{"formula": "HfO4Sn", "sg": "P2/c", "xc": "DFT (r2SCAN)", "density [g/cm³]": 7.251, "mean distance to the nearest neighbour [Å]": 2.046, "lattice constant a [Å]": 5.633, "lattice constant b [Å]": 5.631, "lattice constant c [Å]": 5.948, "β of the conventional cell [°]": 118.7}
{"formula": "Hf2O8PbSn", "sg": "C2", "xc": "DFT (r2SCAN)", "static dielectric constant": 37}
{"formula": "MnSiY", "sg": "P4/nmm", "case": "on the lattice of LaMnSi", "xc": "rVV10", "density of states within about 0.2 eV of the Fermi level [states/eV per atom]": 0.664, "spin polarisation near the Fermi level [%]": -53.51, "largest spin moment on one atom [μB]": 2.026}
{"formula": "Ge3NiPd2Ti3", "sg": "Amm2", "xc": "DFT (PBEsol)", "lowest optical phonon at the zone centre (negative if imaginary) [cm⁻¹]": 88.63}